Computed values

Task: estimate the HSE06 result for Ta on Hf's site in monoclinic HfO2 [P21/c] (charge +1).
Answer: separation between tantalum and its 6th closest neighboring oxygen atom 2.17 angstrom, bond-stretching force constant k between Ta and its 6th closest O atom 1.2 eV/Å², separation between tantalum and its 7th closest neighboring oxygen atom 2.19 angstrom and bond-stretching force constant k between Ta and its 7th closest O atom -1.4 eV/Å²